First-principles data

DD-PBE0 on HSE06 geometries predicts that Nb on Si's site in 4H-SiC [P63mc] (4H polytype, charge 0, spin 1/2, on the quasi-cubic site of Si, about C1 symmetry, nucleus: Si with 4 C at 1.85 to 1.89 Å, 3.16 Å from the atom with the most spin) (remark: not fully relaxed) has a net spin on the atom (in its Voronoi cell) of 0.015 electrons.

DD-PBE0 on HSE06 geometries predicts that the F-Y pair (F(O)–Y(Hf)) in Hf1 O2 [Pca21, No. 29] (charge -1, spin 1/2, on the O site with 3 Hf at a mean 2.10 Å, about C1 symmetry, nucleus: Hf with 7 O at 2.06 to 2.25 Å, 3.15 Å from the atom with the most spin) (remark: this charge is never the stable one; the electron may be partly the host's own) has a net spin on the atom (in its Voronoi cell) of 0.220 electrons.

DD-PBE0 on HSE06 geometries gives the Pt-Na pair (Pt(Si)–Na(i)) in c-Si (charge 0, spin 1/2, about C1 symmetry, nucleus: Si with 1 Pt at 2.32 Å and 3 Si at 2.33 to 2.38 Å, 2.32 Å from the atom with the most spin) (remark: the ground state is unsure) a net spin on the atom (in its Voronoi cell) of 0.102 electrons.

HSE06 predicts that the Ga-Ta pair (Ga(Hf)–Ta(Hf)) in Hf1 O4 Zr1 [Pc, No. 7] (polar orthorhombic phase, Hf and Zr in alternate (001) planes, charge -1, spin 1/2, about C1 symmetry, nucleus: Zr with 7 O at 2.03 to 2.29 Å, 3.44 Å from the atom with the most spin) has a net spin on the atom (in its Voronoi cell) of 0.009 electrons, a net s spin on the atom (in its PAW sphere) of 0.001 electrons and a net d spin on the atom (in its PAW sphere) of 0.007 electrons.

DD-PBE0 on HSE06 geometries predicts that the Ga-Hf pair (Ga(Al)–Hf(Al)) in theta-Al2O3 [C2/m, No. 12] (charge 0, spin 1/2, on the Al site with 4 O at a mean 1.77 Å and the Al site with 6 O at a mean 1.93 Å, about C1 symmetry, nucleus: Hf with 6 O at 2.02 to 2.25 Å, part of the defect and with the most spin) (remark: this charge is never the stable one) has a net spin on the atom (in its Voronoi cell) of 0.332 electrons.

PBEsol on HSE06 geometries gives a Ru-for-Zr substitution in monoclinic ZrO2 [P21/c, No. 14] (charge +1, spin 3/2, about C1 symmetry, nucleus: Zr with 7 O at 2.04 to 2.25 Å, 3.2 Å from the atom with the most spin) a net spin on the atom (in its Voronoi cell) of 0.006 electrons.

PBEsol on HSE06 geometries predicts that a Bi-for-Si substitution in β-Si3N4 [P63/m, No. 176] (charge -2, spin 1/2, about Cs symmetry, nucleus: Si with 4 N at 1.67 to 1.78 Å, 3.46 Å from the atom with the most spin, mean of 2 alike) has a net spin on the atom (in its Voronoi cell) of 0.008 electrons.

PBEsol on HSE06 geometries predicts that Si on Hf's site next to interstitial H in HfSiO4 [I41/amd] (charge 0, spin 1/2, about C1 symmetry, nucleus: Hf with 8 O at 2.07 to 2.27 Å, 6.97 Å from the atom with the most spin) (remark: this charge is never the stable one) has a net spin on the atom (in its Voronoi cell) of 0.001 electrons.

HSE06 gives the F-vacancy pair (F(O)–V(Si)) in zircon-type ZrSiO4 (charge 0, spin 1/2, about Cs symmetry, nucleus: Si with 4 O at 1.62 to 1.64 Å, 3.38 Å from the atom with the most spin) a net spin on the atom (in its Voronoi cell) of 0.000 electrons.